G0W0@r2SCAN (with r2SCAN's spin-orbit coupling added) gives Ca3Ga2Ge4O14 (P321) a calculated least direct gap by G0W0 with spin-orbit coupling of 5.71 eV and a calculated excess of the least direct gap over the band gap by G0W0 with spin-orbit coupling of 0.19 eV.